DFT results

crystal & space group & case & functional & remark & result \\
\hline
MgPdCuO$_{4}$ & Imma & neutral Cu monovacancy, 28-atom cell, from the pure elements & DFT (PBEsol) & - & E$_{f}$ 1.72 eV \\
HfSn$_{2}$SiO$_{8}$ & Immm & - & r2SCAN+D3(BJ) & - & directional harmonic mean hole mass ⟨1/m$_{h}$*⟩⁻¹ 1.635 m_e \\
Tl$_{2}$HSBr (100) & P2$_{1}$/m & 12.0 Å film & HSEsol & - & ionisation energy 5.47 eV \\
YFBr$_{2}$ & Immm & nanosheet, 1 layer & r2SCAN+D3(BJ) & - & electron affinity χ 3.52 eV \\
BaCoSi & P4/nmm & neutral Ba monovacancy, 24-atom cell, from the pure elements & r2SCAN meta-GGA & doubtful & E$_{f}$ 2.25 eV \\
Ca2Ta2O7 & Fd-3m & Bi substituting for Ta, 1 in 8 & r2SCAN meta-GGA & - & length of lattice vector a 10.47 Å; mean distance between the dopant and its 6 nearest neighbours 2.077 Å; volume change per atom 1.131 % \\
Hf$_{3}$B$_{2}$Bi & P6$_{3}$/mmc & neutral B monovacancy, 36-atom cell, from the pure elements & DFT (PBEsol) & - & E$_{f}$ 1.52 eV \\
Cd$_{2}$Hg$_{2}$ZnS$_{5}$ (100) & I$\bar{4}$m2 & 4.0 Å film & DFT (PBEsol) & - & γ$_{surf}$ 0.30 J m-2 \\